We ran ωB97M-V/SMD//B3LYP-D4 with no outer waters on the [Mn(NH3)2(H2O)4]³⁺ complex in water (quintet complex with an octahedral structure) and found that its partial charge on Mn from IAO population analysis is 1.72 e, its avg. IAO charge per bound NH3 is 0.33 e, its average IAO charge per water ligand is 0.15 e, its IAO partial charge of the most positively charged hydrogen atom is 0.460 e and its integrated spin density on Mn is 3.98.
When the aqueous [MnCl4]²⁻ ion (tetrahedral, sextet) is calculated with ωB97M-V/SMD//B3LYP-D4 with no outer waters, the partial charge on Mn from IAO population analysis is 1.25 e, the IAO atomic charge averaged over the Cl ligands is -0.81 e and the integrated spin density on Mn is 4.74.